{"compound": "hexagonal CuZr6Te2", "space_group": "No. 189", "method": "r2SCAN", "plasma energy ħω_p along a [eV]": 1.0, "Drude plasma energy ħω_p in the c direction [eV]": 3.5}
{"compound": "tetragonal Hf5Te4", "space_group": "No. 87", "method": "PBEsol", "ħω_p [eV]": 2.7, "r.m.s. band velocity at the Fermi level [×10⁶ m/s]": 0.33, "density of states at the Fermi level for both spins [per eV per atom]": 0.61, "electron–phonon mass-enhancement parameter λ": 0.40, "transport EPC parameter": 0.41, "energy below which phonons contribute 50% of the transport coupling constant λtr [meV]": 11}
{"compound": "orthorhombic RhTh", "space_group": "No. 63", "method": "PBEsol + SOC", "ħω_p [eV]": 5.0, "r.m.s. band velocity at the Fermi level [×10⁶ m/s]": 0.59, "density of states at the Fermi level for both spins [per eV per atom]": 0.62, "electron–phonon mass-enhancement parameter λ": 0.36, "transport EPC parameter": 0.34, "energy below which phonons contribute 50% of the transport coupling constant λtr [meV]": 9.8}
{"compound": "tetragonal Co4Nb4Si7", "space_group": "No. 139", "method": "r2SCAN", "ħω_p [eV]": 2.4, "r.m.s. band velocity at the Fermi level [×10⁶ m/s]": 0.24, "density of states at the Fermi level for both spins [per eV per atom]": 0.50, "electron–phonon mass-enhancement parameter λ": 0.35, "transport EPC parameter": 0.36, "energy below which phonons contribute 50% of the transport coupling constant λtr [meV]": 23}
{"compound": "rhombohedral Y2AsS", "space_group": "No. 166", "method": "r2SCAN", "ħω_p [eV]": 5.0, "r.m.s. band velocity at the Fermi level [×10⁶ m/s]": 0.85, "ω_log [meV]": 19, "coupling-weighted RMS phonon energy [meV]": 21, "product λ⟨ω²⟩ of electron-phonon coupling strength and mean-square phonon energy [meV²]": 140, "phonon energy at which the cumulative electron-phonon coupling λ(ω) reaches half its total [meV]": 18}
{"compound": "tetragonal Ru4Ta3Mg", "space_group": "No. 139", "method": "r2SCAN", "ħω_p [eV]": 3.4, "r.m.s. band velocity at the Fermi level [×10⁶ m/s]": 0.38, "density of states at the Fermi level for both spins [per eV per atom]": 0.49, "electron–phonon mass-enhancement parameter λ": 0.44, "transport EPC parameter": 0.59, "energy below which phonons contribute 50% of the transport coupling constant λtr [meV]": 18}
{"compound": "cubic Zr3HfN", "space_group": "No. 221", "method": "PBEsol + SOC", "ħω_p [eV]": 4.4, "r.m.s. band velocity at the Fermi level [×10⁶ m/s]": 0.40, "density of states at the Fermi level for both spins [per eV per atom]": 0.85, "electron–phonon mass-enhancement parameter λ": 0.49, "transport EPC parameter": 0.48, "energy below which phonons contribute 50% of the transport coupling constant λtr [meV]": 16}
{"compound": "Ta4NiP", "space_group": "P4/mcc", "method": "PBEsol + SOC", "ħω_p [eV]": 2.8, "r.m.s. band velocity at the Fermi level [×10⁶ m/s]": 0.24, "density of states at the Fermi level for both spins [per eV per atom]": 0.81, "electron–phonon mass-enhancement parameter λ": 0.55, "transport EPC parameter": 0.57, "energy below which phonons contribute 50% of the transport coupling constant λtr [meV]": 15}